Computed values

At the harmonic transition-state theory on r2SCAN+rVV10//rev-vdW-DF2 level, CH2NHCHC* → CHNHCHC* + H* on Ni(111) (remark: the same calculation in rev-vdW-DF2 missed its lab check on barriers) shows a log10(kf/s⁻¹) at 200 °C of 9.6, a log10(kf/s⁻¹) at 300 °C of 10.2, a log10(kf/s⁻¹) at 400 °C of 10.7 and a log10 of the reverse rate coefficient in s⁻¹ per surface site at 300 °C, for unit coverages of the reacting species of 6.9.

At the HSE06 level, substitutional N at the O site in a-InGaZnO with In:Ga:Zn = 2:3:1 (at the oxygen site bound to gallium at 1.85 and 2.02 Å and to indium at 2.09 Å before defect formation) (remark: a learned potential made the glass; not checked against measurements, and a related check on crystals missed; a single hole may be bound too weakly; one site in one model; includes a lasting rearrangement of the glass) shows a (−/0) defect level below the bottom of the conduction band of 0.74 eV and a (−/0) defect level above the top of the valence band of 1.92 eV.